First-principles data

MgIn₂Se₄ (magnesium indium selenide) [I4̄2m], (101) surface, film thickness 5.2 Å
functional: DFT-r2SCAN
calculated bandgap energy: 1.83 eV

MoSi2-type Cr₂Al, Cr-site Re, 1 in every 18 substituted
functional: DFT-r2SCAN
lattice parameter a: 2.938 Å
cell parameter along the c axis: 8.672 Å
mean distance between the dopant and its 4 nearest neighbours: 2.443 Å
relative variation of the volume per atom: 1.041 %

Al1 Co1 Rh2 [P3m1], (112̄0) surface, film thickness 5.4 Å
functional: DFT-r2SCAN
mean nearest-neighbour (NN) spacing: 2.438 Å
z_max − z_min of the slab's atomic positions: 4.305 Å
shortest interatomic distance: 2.372 Å

ordered Sn₀.₂₅Si₀.₂₅Ge₀.₅ [P3m1], Sn-site Bi (site 1 of 4), 1 in every 12 substituted
functional: DFT-r2SCAN
lattice parameter a: 4.118 Å
cell parameter along the c axis: 27.37 Å
mean distance between the dopant and its 4 nearest neighbours: 2.723 Å
relative variation of the volume per atom: 0.856 %